Calculated properties

With r²SCAN + dilute-defect thermodynamics, we obtain for a vacant Rh site (Va_{Rh}) in RhSi (rhodium monosilicide) in Pnma (remark: not checked against measurements) a low-temperature effective formation energy at exact stoichiometry of 2.15 eV. With PBEsol + dilute-defect thermodynamics, we obtain for a vacant Si site (Va_{Si}) in ZrSi2 (zirconium disilicide) in Cmcm (Si 4c site with nearest-neighbor Si at 2.39 Å) (remark: not checked against measurements) a low-temperature effective formation energy at exact stoichiometry of 1.22 eV.